First-principles data

Compound  Symmetry  Theory  Elastic constant C44 [GPa]  Poisson's ratio (Hill average)  Longitudinal speed of sound in a polycrystal [km/s]  Transverse speed of sound in a polycrystal [km/s]  Elastic Debye temperature [K]
MgAg2GeS4  No. 82  PET-OMAD-S (machine-learned potential)  20.47  0.377  4.468  1.983  238.7